{"formula": "trigonal Cr3TiTe6", "sg": "P-31c", "xc": "r²SCAN", "ΔEf [eV/atom]": -0.6}
{"formula": "trigonal LiTl2CrCl6", "sg": "P-3m1", "xc": "r2SCAN+U", "ΔEf [eV/atom]": -1.5}
{"formula": "tetragonal W2MnFe", "sg": "P4/mmm", "xc": "r²SCAN", "ΔEf [eV/atom]": 0.3}
{"formula": "tetragonal Ag2HgI4 (silver tetraiodomercurate)", "sg": "I-4", "xc": "GGA-PBE", "ΔEf [eV/atom]": -0.3}
{"formula": "tetragonal Mo2MnRu4Sn", "sg": "P4/mmm", "xc": "r²SCAN", "ΔEf [eV/atom]": 0.0}
{"formula": "LiLaSi2S6", "sg": "C2", "xc": "r²SCAN", "ΔEf [eV/atom]": -1.3}
{"formula": "triclinic LaGdCoAlO6", "sg": "P-1", "xc": "r2SCAN+U", "ΔEf [eV/atom]": -3.1}
{"formula": "FeSeI", "sg": "P21/c", "xc": "r2SCAN+rVV10", "ΔEf [eV/atom]": -0.3}